Simulation summary

Compound, Functional, Remark, Energy gap to the next level [meV]
Si doped with 9×10¹⁴ cm⁻³ B under +0.36% strain, VASP (PBEsol), the next with an even envelope, 24.2
GaAs doped with Ge to 2×10¹³ cm⁻³ at a strain of +0.6%, effective-mass theory with HSE06 parameters and dopant level, the next with an even envelope, 20.1
+0.45% strained GaP with Cd at a concentration of 1×10¹⁷ cm⁻³, VASP (r²SCAN), the next with an even envelope, 25.9
Si doped with 4×10¹⁴ cm⁻³ Ga under +0.4% strain, VASP (r²SCAN), the next with an even envelope, 29.6
Si with 3×10¹³ cm⁻³ Al at +0.55% strain, VASP (PBEsol), the next with an even envelope, 29.1
InP doped with mercury to a concentration of 1.2×10¹⁵ cm⁻³ at a strain of +0.52%, VASP (PBEsol), the next with an even envelope, 22.2
InP doped with Zn to 1×10¹³ cm⁻³ at a strain of +0.6%, VASP (r²SCAN), the next with an even envelope, 27.8
"magnesium-doped GaP (dopant concentration 4×10¹⁶/cm³, strain −0.4%)", effective-mass theory with HSE06 parameters and dopant level, the next with an even envelope, 16.0